First-principles data

- SiBr3Cl(ads) → SiBr3(ads) + Cl(ads) on clean Si-terminated ZrSi2(021), axes c < a < b: optB88-vdW//rev-vdW-DF2 (remark: the same calculation in rev-vdW-DF2 missed its lab check; DFT didn't follow the whole path) activation energy (Ea) relative to the adsorbed reactant state 0.25 eV, TS energy vs. gas-phase reactant -0.35 eV
- NTa (No. 225), freestanding 1.1-nm-thick (100)-oriented thin film, 5 atomic layers thick, [001] transport direction, T = 300 K: PBEsol + non-self-consistent spin-orbit coupling on rescaled r2SCAN geometries (remark: not checked against measurements) G_ball/W 14.1 G₀/nm, area-normalized ballistic conductance 1.00 ×10¹⁵ S/m², ballistic conductance per unit area relative to bulk 0.709, conductivity normalised by its bulk value at the same constant τ 0.498